First-principles data

According to r2SCAN+rVV10, Rb2Nd2US6 (C2/m) has an electron effective mass m* of 3.60 m_e.
According to r2SCAN, Mn3Co4As (manganese cobalt arsenide) (I4/mmm, no. 139) has an occupation n_3d per Mn atom of 5.7, a band center ε_3d − EF of occupied Mn states of -2.19 eV, an occupation n_3d per Co atom of 7.9, a band center ε_3d − EF of occupied Co states of -1.90 eV, an occupation n_4s per As atom of 1.6 and a band center ε_4s − EF of occupied As states of -12.64 eV.
According to r2SCAN+rVV10, BaThTe4 (barium thorium telluride) (C2/m, no. 12) (remark: metallic, and in good metals electrons carry most of the heat) has a bulk/shear modulus ratio of 1.80, a vl of 3.21 km/s, a shear sound velocity of 1.81 km/s, a mean sound speed of 2.02 km/s, a Debye temperature θD of 183 K and a κL,min of 0.35 W/mK.
At the r2SCAN level, Zr5Ge2As (I4/mcm) shows an unsigned quadrupole coupling constant (QCC) of As of 29.6 MHz and a highest nuclear quadrupole resonance frequency of arsenic of 14.8 MHz.
At the r2SCAN level, mu-W6Fe7 shows a shortest Fe–Fe distance of 2.37 Å, a shortest W–W distance of 2.50 Å and a distance between the nearest tungsten and iron atoms of 2.63 Å.
At the r2SCAN+U level, Rb3Mn2Cl4F3 (Imm2) shows an electron effective mass m* of 0.46 m_e.
At the r2SCAN+rVV10 level, TlInS2 (thallium indium sulfide) (C2/c, no. 15) shows an occupation n_3p per S atom of 4.7 and a S 3p-band center vs. VBM (occupied states) of -2.27 eV.
According to r2SCAN, the 119Sn Mössbauer spectrum of Y3FeGa3Sn2 intermetallic (P-62m, no. 189) has a δIS (Sn, rel. to CaSnO3 or SnO2) of 1.86 mm/s.
At the r2SCAN+rVV10 level, YInSe3 (yttrium indium selenide) (P2_1/m, no. 11) shows a calculated minimum vertical gap between the valence and conduction bands of 1.53 eV.
According to r2SCAN+rVV10, BaMg2Cl6 (barium magnesium chloride) (P-31m, no. 162) has an energy above the hull (EAH) of 35 meV per atom, a cohesive energy (E_coh) of 3.99 eV atom⁻¹ and a theoretical density of 2.74 g/cm³.
According to r2SCAN+U, SrCaV2O6 (strontium calcium vanadium oxide) (Pmc2_1, no. 26) has a maximum integrated spin magnetization within an atomic sphere of 0.75 μB, a splitting between spin-up and spin-down bands averaged over the top 1 eV of filled states of 0.005 eV, an average spin splitting in the lowest 1 eV of unoccupied states of 0.006 eV and a min E(other magnetic orders) − min E(altermagnetic orders) of 8.8 meV per magnetic atom.
At the r2SCAN+rVV10 level, Ca2Au2Bi intermetallic (Cmmm, no. 65) shows a Vzz at the Ca nucleus of 0.40 ×10²¹ V/m², an asymmetry parameter of the electric field gradient at Ca of 0.16, an unsigned quadrupole coupling constant (QCC) of Ca of 0.397 MHz, a highest nuclear quadrupole resonance frequency of calcium of 0.085 MHz, a Vzz at the Bi nucleus of -59.3 ×10²¹ V/m² and an asymmetry parameter of the electric field gradient at Bi of 0.37.
At the r2SCAN+rVV10 level, Sr3MgO (Pm-3m) shows an average Bader volume of Sr of 23.6 Å^3, an average Bader volume of Mg of 57.8 Å^3 and an average Bader volume of O of 18.6 Å^3.
According to r2SCAN, Ta6Cr5Ru intermetallic (Immm, no. 71) has an atomic volume of 14.9 Å³ per atom.
According to HSE06, In3GaO6 (indium gallium oxide) (R-3, no. 148) has a calculated bandgap of 3.00 eV.
According to r2SCAN, SrIr2Sb2 (strontium iridium antimonide) (C2/m, no. 12) has a mean net atomic charge of Sr from Bader analysis of 1.45 e, a mean net atomic charge of Ir from Bader analysis of -0.98 e and a mean net atomic charge of Sb from Bader analysis of 0.26 e.
At the r2SCAN+U level, Ba2TiVO6 (barium titanium vanadium oxide) (I4/mmm, no. 139) shows an occupation n_2p per O atom of 5.1 and an O 2p-band center vs. VBM (occupied states) of -3.03 eV.
According to r2SCAN, Ca12MgPd5 intermetallic (Immm, no. 71) has a formation energy per atom of -0.43 eV atom⁻¹.
According to r2SCAN, La4AuGaO (lanthanum gold gallium oxide) (Cmcm, no. 63) has an unsigned quadrupole coupling constant (QCC) of O of 2.21 MHz and a highest nuclear quadrupole resonance frequency of oxygen of 0.662 MHz.
At the r2SCAN+rVV10 level, KCu2OsBr8 (potassium copper osmium bromide) (P-1, no. 2) shows an electron DOS mass mde of 2.9 m_e, an effective density of states at the conduction band edge at room temperature of 1.3e+20 cm⁻³, an energy of the next same-spin conduction band above the lowest conduction band of 0.14 eV, an effective mass of holes of 4.9 m_e, a density of states effective mass of holes of 8.2 m_e and an effective DOS Nv (T = 300 K) of 5.9e+20 cm⁻³.
According to r2SCAN, Sc2Pt2In (Immm) has a CIE 1976 lightness of 72, an a* (CIELAB colour) of 2, a CIELAB b* (+ yellow, − blue) of 4 and a CIELAB chroma of 4.
According to r2SCAN, ScRh6Sn4 (P-6m2) has a real part of the relative permittivity at 633 nm of -1.8 and an ε2 at 633 nm of 20.
According to r2SCAN+rVV10, La4SbTe3 (I4/mmm, no. 139) has a CIE 1976 lightness of 54, an a* (CIELAB colour) of 3, a CIELAB b* (+ yellow, − blue) of -5 and a CIELAB chroma of 6.
According to r2SCAN shifted to the HSE06 gap, LiNdP4O12 (C2/c) has a n(0) of 1.60, a clamped-ion dielectric permittivity ε(∞) of 2.57, a n at 589 nm of 1.62, a static electronic birefringence of 0.028, a birefringence Δn at 589 nm of 0.029 and an Abbe's number of 79. When it is measured, the refractive index is 1.58 (single crystal).